Simulation summary

Compound, Space group, System, Functional, Result
rock-salt tin arsenide, Fm-3m, +3.6% shear strain between [110] and [001], DFT (PBEsol), DOS near EF (about ±0.2 eV) 0.334 states/eV per atom; average Fermi velocity 14.23 10⁵ m/s
TiTe2, -, sheet, PBE+SOC, DOS near EF (about ±0.2 eV) 0.496 states/eV per atom
Ti2SiGe, C2/m, "-3.6% biaxial strain in the (001) plane, other dimensions held", DFT (PBEsol), DOS near EF (about ±0.2 eV) 0.481 states/eV per atom; average Fermi velocity 3.531 10⁵ m/s; E(ε) − E(0) 46.09 meV atom⁻¹; half-trace of the in-plane stress tensor (compression negative) -14.88 GPa
Tl2KVF6, Fm-3m, -, RPBE, DOS near EF (about ±0.2 eV) 0.750 states/eV per atom; near-EF spin polarization 100 %; highest spin moment of any atom 1.857 Bohr magnetons
VTiCN, R3m, +2% uniaxial strain along [1-100], RPBE, DOS near EF (about ±0.2 eV) 0.428 states/eV per atom; average Fermi velocity 4.290 10⁵ m/s
rock-salt ScAs, Fm-3m, -2% biaxial strain in the (001) plane, DFT (PBE), DOS near EF (about ±0.2 eV) 0.135 states/eV per atom; E(ε) − E(0) 12.03 meV atom⁻¹; half-trace of the in-plane stress tensor (compression negative) -4.834 GPa
ScTiAl2O6, R3, -, DFT (PBE), DOS near EF (about ±0.2 eV) 0.517 states/eV per atom; near-EF spin polarization 100 %; highest spin moment of any atom 0.655 Bohr magnetons
V2SiGe, Pmmm, -, r2SCAN meta-GGA, DOS near EF (about ±0.2 eV) 0.647 states/eV per atom; average Fermi velocity 4.454 10⁵ m/s
Ag6AlSb, Pmm2, "+2% uniaxial strain along [010], other dimensions held", vdW-DF-C09, DOS near EF (about ±0.2 eV) 0.284 states/eV per atom
Ge2Sb2S5, -, "two-dimensional crystal, on the lattice of Ge2Al2S5", DFT (PBE), DOS near EF (about ±0.2 eV) 0.082 states/eV per atom
VPtS4, P-3m1, on the lattice of SnPtS4, DFT-LDA, DOS near EF (about ±0.2 eV) 0.576 states/eV per atom; near-EF spin polarization 78.83 %; highest spin moment of any atom 1.179 Bohr magnetons
Pb3Si2C3, P3m1, -, rev-vdW-DF2, DOS near EF (about ±0.2 eV) 0.199 states/eV per atom